When the (010) surface of FeRh6In3 [P21/m] is calculated with RPBE (remark: on (010), C next to Rh, O to Fe, In and Rh), the RPBE dissociative adsorption energy of CO2 (adjacent fragments) is -0.26 eV.
When the (001) Sn4Cu9Ba surface [I4/mcm, no. 140] is calculated with RPBE (remark: on (001), C next to Cu, O to Ba, Cu and Sn), the RPBE dissociative adsorption energy of CO2 (adjacent fragments) is 0.51 eV.
We ran RPBE on the (010) surface of Y2GaAs [Cmcm] (remark: on the Y side of (010), C next to Y, O to Ga and Y) and found that its RPBE dissociative adsorption energy of CO2 (adjacent fragments) is -1.82 eV.
We ran RPBE on the (112) Ga2Fe4Mn2H surface [P4/mmm, no. 123] (remark: on (112), C next to Fe, O to Ga and Mn) and found that its RPBE dissociative adsorption energy of CO2 (adjacent fragments) is -1.23 eV.
We ran RPBE on the (112) Sn3NiSr surface [I4mm, no. 107] (remark: on the Ni side of (112), C next to Ni and Sr, O to Ni, Sn and Sr) and found that its RPBE dissociative adsorption energy of CO2 (adjacent fragments) is -0.28 eV.